First-principles data

C-doped polar orthorhombic Hf0.5Zr0.5O2 (Pca2₁) with C on 12.5% of cation sites, at zero stress, single quasirandom Hf14Zr14C4O64 supercell without domain walls, tensor axes: 1 long axis, 3 along P (P = 0 in fluorite); r2SCAN+rVV10 (remark: not checked against measurements); stiffness coefficient C44: 56 GPa; stiffness coefficient C55: 65 GPa; stiffness coefficient C66: 78 GPa
polar Pca2₁ Hf0.5Zr0.5O2 containing Ni on 6.25% of cation sites together with compensating O-site vacancies on 3.12% of O sites, at zero stress, single quasirandom Hf15Zr15Ni2O62 supercell without domain walls, tensor axes: 1 long axis, 3 along P (P = 0 in fluorite); r2SCAN+rVV10 (remark: not checked against measurements); stiffness coefficient C44: 76 GPa; stiffness coefficient C55: 78 GPa; stiffness coefficient C66: 104 GPa
polar Pca2₁ HfO2 containing Y on 18.8% of cation sites together with compensating O-site vacancies on 4.69% of O sites, at zero stress, single quasirandom Hf26Y6O61 supercell without domain walls, tensor axes: 1 long axis, 3 along P (P = 0 in fluorite); PBEsol (remark: not checked against measurements; the polar phase is strongly distorted); stiffness coefficient C44: 70 GPa; stiffness coefficient C55: 57 GPa; stiffness coefficient C66: 80 GPa
polar Pca2₁ HfO2 containing Al on 6.25% of cation sites together with compensating O-site vacancies on 1.56% of O sites, (111) film, +1% biaxial strain, Hf30Al2O63 SQS cell, single domain, axis 1 = long axis, axis 3 ∥ P (fluorite reference); LDA (remark: not checked against measurements); stiffness coefficient C44: 76 GPa; stiffness coefficient C55: 64 GPa; stiffness coefficient C66: 111 GPa
ferroelectric orthorhombic phase of HfO2 with 12.5% Ce on cation sites, the dopants filling neighbouring cation layers perpendicular to [010] one after another, stress-free Hf28Ce4O64 cell, monodomain, 1 = long axis, 3 = polarization direction with fluorite as the nonpolar reference; HSE06 (remark: not checked against measurements); stiffness coefficient C44: 89 GPa; stiffness coefficient C55: 80 GPa; stiffness coefficient C66: 118 GPa
polar orthorhombic (Pca21) ZrO2 with La on 3.12% of the cation sites, Gd on 3.12% of the cation sites and compensating vacancies on 1.56% of the O sites, stress-free, one quasi-random Zr30LaGdO63 cell, single domain, axis 1 the long one and 3 along the polarization as counted from fluorite; HSE06 (remark: not checked against measurements); stiffness coefficient C44: 83 GPa; stiffness coefficient C55: 73 GPa; stiffness coefficient C66: 107 GPa
polar Pca2₁ Hf0.5Zr0.5O2 containing La on 6.25% of cation sites together with compensating O-site vacancies on 1.56% of O sites, (001) film, -3% biaxial strain, Hf15Zr15La2O63 SQS cell, single domain, axis 1 = long axis, axis 3 ∥ P (fluorite reference); r2SCAN (remark: not checked against measurements); stiffness coefficient C44: 89 GPa; stiffness coefficient C55: 92 GPa; stiffness coefficient C66: 134 GPa
polar orthorhombic Hf0.5Zr0.5O2 (space group Pca2_1) with 3.12% of the cations replaced by Gd and 1.56% of the anions replaced by F, at zero stress, single quasirandom Zr16Hf15GdO63F supercell without domain walls, tensor axes: 1 long axis, 3 along P (P = 0 in fluorite); r2SCAN (remark: not checked against measurements); stiffness coefficient C44: 89 GPa; stiffness coefficient C55: 85 GPa; stiffness coefficient C66: 124 GPa
polar orthorhombic (Pca2_1) ZrO2, Gd on 6.25% of cation sites, Si on 3.12% of cation sites, compensating O vacancies on 1.56% of O sites, at zero stress, single quasirandom Zr29Gd2SiO63 supercell without domain walls, tensor axes: 1 long axis, 3 along P (P = 0 in fluorite); r2SCAN (remark: not checked against measurements); stiffness coefficient C44: 67 GPa; stiffness coefficient C55: 58 GPa; stiffness coefficient C66: 96 GPa
Ce-doped polar orthorhombic Hf0.5Zr0.5O2 (Pca2₁) with Ce on 6.25% of cation sites, (001) film, -2% biaxial strain, Hf15Zr15Ce2O64 SQS cell, single domain, axis 1 = long axis, axis 3 ∥ P (fluorite reference); r2SCAN+rVV10 (remark: not checked against measurements); stiffness coefficient C44: 93 GPa; stiffness coefficient C55: 100 GPa; stiffness coefficient C66: 145 GPa
Pca2₁ ZrO2:N (3.12% anion-site substitution, 1.56% of O sites vacant for charge compensation), single-domain (001)-oriented film, +2% biaxial strain, Zr32O61N2 supercell, axis 1 along the long axis, axis 3 along the polarization referenced to fluorite; r2SCAN+rVV10 (remark: not checked against measurements); stiffness coefficient C44: 78 GPa; stiffness coefficient C55: 68 GPa; stiffness coefficient C66: 95 GPa
polar Pca2₁ HfO2 containing La on 6.25% of cation sites together with compensating O-site vacancies on 1.56% of O sites, (001) film, -2% biaxial strain, Hf30La2O63 SQS cell, single domain, axis 1 = long axis, axis 3 ∥ P (fluorite reference); LDA (remark: not checked against measurements); stiffness coefficient C44: 93 GPa; stiffness coefficient C55: 96 GPa; stiffness coefficient C66: 137 GPa
Sc,Ta-codoped polar orthorhombic ZrO2 (Pca2₁) with 12.5% Sc and 12.5% Ta on the cation sites, at zero stress, single quasirandom Zr24Sc4Ta4O64 supercell without domain walls, tensor axes: 1 long axis, 3 along P (P = 0 in fluorite); LDA (remark: not checked against measurements); stiffness coefficient C44: 86 GPa; stiffness coefficient C55: 92 GPa; stiffness coefficient C66: 130 GPa
polar orthorhombic (Pca21) ZrO2 with Co on 9.38% of the cation sites and compensating vacancies on 4.69% of the O sites, stress-free, one quasi-random Zr29Co3O61 cell, single domain, axis 1 the long one and 3 along the polarization as counted from fluorite; HSE06 (remark: not checked against measurements); stiffness coefficient C44: 67 GPa; stiffness coefficient C55: 66 GPa; stiffness coefficient C66: 88 GPa
polar Pca2₁ HfO2 containing Al on 12.5% of cation sites together with compensating O-site vacancies on 3.12% of O sites, (111) film, 0% biaxial strain, Hf28Al4O62 SQS cell, single domain, axis 1 = long axis, axis 3 ∥ P (fluorite reference); PBEsol (remark: not checked against measurements; a more distorted form of the stress-free polar phase is lower); stiffness coefficient C44: 80 GPa; stiffness coefficient C55: 48 GPa; stiffness coefficient C66: 97 GPa
polar orthorhombic (Pca21) ZrO2 with Te on 6.25% of the cation sites, stress-free, one quasi-random Zr30Te2O64 cell, single domain, axis 1 the long one and 3 along the polarization as counted from fluorite; LDA (remark: not checked against measurements); stiffness coefficient C44: 86 GPa; stiffness coefficient C55: 93 GPa; stiffness coefficient C66: 123 GPa